DFT results

crystal	space group	system	method	remark	result
platinum ditelluride	P3̄m1	+1.5% shear strain between [1-100] and [11-20]	DFT-PBEsol	-	density of electronic states g(E) within roughly 0.2 eV on either side of the Fermi level 0.418 states/eV per atom; Fermi-surface average of vF 5.803 10⁵ m/s; E(ε) − E(0) 0.982 meV atom⁻¹; tangential stress 0.839 GPa
LiMgCuSn	F4̄3m	on the lattice of LiMgPtSn	HISS	-	density of electronic states g(E) within roughly 0.2 eV on either side of the Fermi level 0.128 states/eV per atom
Zr₅Hg	P4/mmm	on the lattice of Zr5Zn	DFT-HSE06	-	density of electronic states g(E) within roughly 0.2 eV on either side of the Fermi level 1.059 states/eV per atom
YTi₂	R3̄m	-	optB86b-vdW	-	density of electronic states g(E) within roughly 0.2 eV on either side of the Fermi level 1.425 states/eV per atom; Fermi-surface average of vF 2.372 10⁵ m/s
A15 V₃Ir	-	-	HISS	-	density of electronic states g(E) within roughly 0.2 eV on either side of the Fermi level 0.271 states/eV per atom
MgTaRh₂	I4/mmm	-	OFR2	-	density of electronic states g(E) within roughly 0.2 eV on either side of the Fermi level 0.350 states/eV per atom; Fermi-surface average of vF 5.543 10⁵ m/s
Mo₃AlGa₂Sb₃	Fmm2	-	r²SCAN+SOC	-	density of electronic states g(E) within roughly 0.2 eV on either side of the Fermi level 0.104 states/eV per atom
ZrNi2As2	P-3m1	-	r²SCAN+rVV10	-	density of electronic states g(E) within roughly 0.2 eV on either side of the Fermi level 0.614 states/eV per atom
YNi₂Al	P6₃/mmc	-	PBEsol+SOC	-	density of electronic states g(E) within roughly 0.2 eV on either side of the Fermi level 0.569 states/eV per atom
Hf2GaBi3	P-4m2	-4.5% biaxial strain in the (001) plane	r²SCAN+SOC	-	density of electronic states g(E) within roughly 0.2 eV on either side of the Fermi level 0.271 states/eV per atom; E(ε) − E(0) 63.02 meV atom⁻¹; avg. in-plane stress (+ = tension) -10.08 GPa
Co₄AlIn₂Ge	Pmmm	+4.5% biaxial strain in the (001) plane, other dimensions held	r²SCAN+rVV10	-	density of electronic states g(E) within roughly 0.2 eV on either side of the Fermi level 0.524 states/eV per atom; spin polarization ratio near the Fermi energy -22.67 %; maximum site-projected spin moment 1.101 μB; E(ε) − E(0) 53.00 meV atom⁻¹; avg. in-plane stress (+ = tension) 12.44 GPa
Pt₂Al₃	I4/mmm	on the lattice of Co2Al3	rSCAN	-	density of electronic states g(E) within roughly 0.2 eV on either side of the Fermi level 0.189 states/eV per atom
TiNbC	R-3m	-	DFT-r2SCAN	-	density of electronic states g(E) within roughly 0.2 eV on either side of the Fermi level 0.606 states/eV per atom; free-carrier plasma energy averaged over all directions 3.460 eV; unscreened plasma energy in the basal plane 3.726 eV; Drude plasma frequency for light polarized along c 2.855 eV; direction-averaged ρλ 15.34 10⁻¹⁶ Ω m²; ρ0λ within the basal plane 13.33 10⁻¹⁶ Ω m²
ordered SnS₁.₅Te₀.₅	P3m1	on the lattice of Zr2S3Te	DFT-HSE06	-	density of electronic states g(E) within roughly 0.2 eV on either side of the Fermi level 0.159 states/eV per atom
LaWN₂	P4/mmm	-	r²SCAN+SOC	-	density of electronic states g(E) within roughly 0.2 eV on either side of the Fermi level 0.323 states/eV per atom; Fermi-surface average of vF 6.739 10⁵ m/s
BaSrZn₂SiGa	P3m1	on the lattice of BaSrZn2SiSn	DFT-HSE06	-	density of electronic states g(E) within roughly 0.2 eV on either side of the Fermi level 0.593 states/eV per atom
ZrCuGe	P63/mmc	-	SOGGA	-	density of electronic states g(E) within roughly 0.2 eV on either side of the Fermi level 0.372 states/eV per atom
TiRuPtAl	P4mm	-	OFR2	-	density of electronic states g(E) within roughly 0.2 eV on either side of the Fermi level 0.433 states/eV per atom; Fermi-surface average of vF 3.355 10⁵ m/s
Ba₂CuN₂	I4/mmm	-	OFR2	-	density of electronic states g(E) within roughly 0.2 eV on either side of the Fermi level 0.748 states/eV per atom
Mo₃IrRhAl₃	P3m1	-	DFT-HSE06	doubtful: the average over energy may be far from the value at the Fermi level itself, and can even change the other way	density of electronic states g(E) within roughly 0.2 eV on either side of the Fermi level 0.465 states/eV per atom
C2GeSi7	Imm2	-	DFT-r2SCAN	-	density of electronic states g(E) within roughly 0.2 eV on either side of the Fermi level 0.046 states/eV per atom
Mg₃Y₃AgSi₂	P6̄2m	-	DFT-PBEsol	-	density of electronic states g(E) within roughly 0.2 eV on either side of the Fermi level 0.340 states/eV per atom; VRH shear modulus G 51.35 GPa; Young's modulus (Voigt–Reuss–Hill average) 125.3 GPa; elastic constant C11 134.0 GPa; elastic constant C12 29.66 GPa; elastic constant C13 57.84 GPa
WVS₂Se₂	P3m1	-	DFT-r2SCAN	-	density of electronic states g(E) within roughly 0.2 eV on either side of the Fermi level 0.149 states/eV per atom; spin polarization ratio near the Fermi energy -64.22 %; maximum site-projected spin moment 0.980 μB
YMn₂Cu	R3m	on the lattice of YMn2Zn	AM05	doubtful: a missing or small moment may come from starting with too little spin, or none	density of electronic states g(E) within roughly 0.2 eV on either side of the Fermi level 0.579 states/eV per atom; Fermi-surface average of vF 1.751 10⁵ m/s; maximum site-projected spin moment 0.000 μB